Simulation summary

DFT (PBE) predicts that MnFeNi2 (Pmmm) has a longest Mn–neighbour distance in the first coordination sphere of 2.628 Å.

DFT (PBEsol) gives Mn4GaAlB4 (manganese gallium aluminum boride) (Cmmm) (+2% biaxial strain parallel to (010)) a longest Mn–neighbour distance in the first coordination sphere of 2.164 Å and a strain perpendicular to the (010) plane of -1.954 %.

DFT (PBEsol) gives Ba2MnVO6 (barium manganese vanadium oxide) (Pmm2) (+1.5% biaxial strain parallel to (001)) a longest Mn–neighbour distance in the first coordination sphere of 2.066 Å and a strain perpendicular to the (001) plane of -1.250 %.

DFT (PBEsol) gives MnFePtPd (Cmmm) (-1% biaxial strain in the (001) plane) a longest Mn–neighbour distance in the first coordination sphere of 2.744 Å and a strain perpendicular to the (001) plane of 0.696 %.